{"formula": "monoclinic ZrO2", "sg": "P21/c", "case": "Pb-on-Zr substitution (Pb_Zr), charge -2, atom: Pb with 7 O at 2.26 to 2.56 Å, part of the defect", "xc": "PBEsol ΔSCF on r2SCAN geometries", "remark": "such values missed their lab check, which had only other elements; the frozen core may make Pb's shifts too large", "core-level Pb 4f binding-energy shift (relative to Pb on Zr's site at charge 0) [eV]": -1.50}